Simulation summary

[RPBE] single Cu adatom on N-covered Co(0001) (θ_N = 0.25 ML) (remark: the same calculation in r2SCAN+rVV10 missed its lab check on metal adatoms; the added element's arrangement is assumed): atomic adsorption energy with respect to the isolated atom (negative means binding) = -2.254 eV